Calculated properties

Be2Si2As3P (space group #5) by HSE06 with spin-orbit coupling -> difference between the direct and fundamental band gaps (HSE06+SOC) 0.07 eV, spin–orbit lowering of the HSE06 gap Eg 0.08 eV